When a strontium-on-barium substitution in tetragonal Ba2LaCu3O6 (P4/mmm) (substitution level 1/4) is calculated with PBEsol (remark: doubtful), the near-Fermi-level density of states (DOS, window half-width ≈ 0.4 eV) is 0.250 states/eV per atom.